| crystal | symmetry | system | functional | remark | result |
|---|---|---|---|---|---|
| diamond (C) | - | Re on a lattice site, ground-state configuration in each charge state | HSE06 | - | triply degenerate eigenvalue of the elastic dipole tensor (q = +1, E_F = E_v, > 0 for dilatation of the crystal) 42.1 eV |
| InGaZnO4 (amorphous, quench rate = 270 K/ps) | - | O atom (bonded to 1 In and 3 Ga; 3.17 Å from the defect) at an O vacancy (charge +2; the missing O was bonded to 1 In and 2 Ga; nearest metals Ga at 2.1 Å, In at 2.2 Å, Ga at 2.4 Å, Zn at 3.0 Å and Ga at 3.0 Å) | r2SCAN | not checked against measurements; a learned potential made the glass; includes a lasting rearrangement of the glass; without the cell's charged background, about 0.2 eV higher per unit of positive charge; with the core hole its sign may differ | initial-state contribution to the O 1s binding energy shift from the average over O atoms in the defect-free film 0.58 eV; initial-state O 1s core-level shift (CLS) from the same atom's binding energy in the pristine structure 0.09 eV |
| ZrO2 | P42/nmc | Nb on Zr's site | HSE06 | this method missed its lab check | highest stable defect charge state 1 e; lowest stable net charge -1 e |
| ZnF2(110) facet | - | ligand transfer F* + TiCl4 → Cl* + TiFCl3, which hands Cl to a top Zn atom (originally bonded to 5 F), periodic surface cell, 1.65 nm² in area | ωB97M-V//r2SCAN+rVV10 | not checked against measurements | adsorption energy of the unreacted molecule (negative = exothermic) -1.55 eV; net reaction energy including product desorption, relative to the separated reactants -0.43 eV; reaction energy to the adsorbed products, referenced to the separated reactants, excluding desorption -0.87 eV; ΔE_des of the gaseous product 0.44 eV |
| dicobalt hexacarbonyl tert-butylacetylene adsorbed on bare cubic TaN(100), distorted | - | molecular adsorption, coverage 0.65 nm⁻² | vdW-DF2 | the same calculation in r2SCAN+rVV10 missed its lab check; partly dissociated, with a bond stretched by over 18%; the thin slab distorts; the surface is metastable, as it has a lower form | adsorption energy E_ads (negative = exothermic) -3.22 eV |
| amorphous SiO2 with 4.1 OH per nm² | - | reaction O-H* + HfCpCl3 → O-Hf(C5H5)Cl2* + HCl (HfCpCl3 = trichloro(cyclopentadienyl)hafnium) at a full inhibitor layer of (dimethylamino)trimethylsilane (bound by SiMe3(NMe2) + H* → SiC3H9* + C2H7N; 2.8 per nm²), less one molecule per cell,, 1.45 nm² cell, gas at 10 Pa | transition-state theory on optB88-vdW//r2SCAN+rVV10 | not checked against measurements; one patch of a glass that a learned potential made; the slab has a lower form; with estimated vibrations | Arrhenius parameter E_a for the rate constant from the adsorbed state at 250 °C 0.67 eV; log10 of the surface reaction rate constant relative to the adsorbed state, k in s⁻¹, T = 250 °C 5.5; log10(k_rev/s⁻¹) at 250 °C 10.0; k_B T² d ln k_des/dT for the gaseous product at 250 °C 0.17 eV; decadic logarithm of the rate constant for release of the gaseous product from the surface in s⁻¹ at 250 °C 12.9; log10 of the reactive uptake coefficient at 250 °C -4.0 |
| MoOCl4* + Si(CH3)3* → MoOCl3* + SiCl(CH3)3* on Mo(110) | - | - | RPBE//rev-vdW-DF2 | the barrier may be far too high, as the path may not begin at the reactant's lowest pose; only an estimate, as no saddle converged | E_act vs. separately adsorbed reactants 1.93 eV |
| bare (010) surface of NiSi (space group Pnma, b < a and b < c) | - | Cl atom (in Cl2Ga; bonded to Ga, and to Ni of the surface) of reacted GaCl3 (split into Cl2Ga (on Ni and Si) and Cl (on Si)), adsorbed at an areal density of 0.89/nm² | RPBE ΔSCF on r2SCAN+rVV10 geometries | its lab check passed, but had no case like this; the thin slab distorts; the surface is metastable, as it has a lower form; other products may be lower | Cl 2p3/2 BE (vs. E_F, one-point calibration to experiment) 198.06 eV |
| bulk SnF4 | I4/mmm | etch reaction SnF4(s) + 3 Hacac(g) → SnF(acac)3(g) + 3 HF(g) | HSE06-D3(BJ)//r2SCAN+rVV10 | only r2SCAN+rVV10 has a lab check's verdict | overall reaction energy per removed atom 1.56 eV |
| a-InZnO (In:Zn = 5:1) | - | Zn atom (bonded to 4 O at 1.93 to 2.04 Å), sample 1, generated by quenching, no defect introduced | LAK on r2SCAN geometries | such values missed their lab check; a learned potential made the glass; the sign means little, as η is near 1 | ⁶⁷Zn NQCC (C_Q) 23.8 MHz |
| oxygen interstitial (O_i) in a-In-Ga-Zn-O with In:Ga:Zn = 2:3:1 | - | site with a peroxide configuration at q = 0, one O bonded to two In (2.10, 2.13 Å), the other to Ga (1.91 Å) and In (2.33 Å), E_F at the CBM, referenced to ½O2 | r2SCAN | a learned potential made the glass; not checked against measurements, and a related check on crystals missed; one site in one model | formation energy at charge 0 0.93 eV; formation energy at charge -2 -0.91 eV |
| monoclinic ZrO2, space group P21/c, doped with lanthanum (12.5% of cation sites) and containing 3.12% compensating oxygen vacancies | - | epitaxial constraint: polar phase (001), biaxial strain +2%, orientation of lowest energy for this phase, 1 SQS, Zr28La4O62 | PBEsol | not checked against measurements | average clamped static dielectric constant 21.7; ε_r,⊥ (static, clamped), long axis and twofold axis in the film's plane 24.2; direction-averaged optical permittivity 5.18; lowest principal static dielectric constant at constant strain 18.8; intermediate principal component of the static permittivity tensor (clamped) 22.1; highest principal component of the static clamped-strain permittivity 24.3 |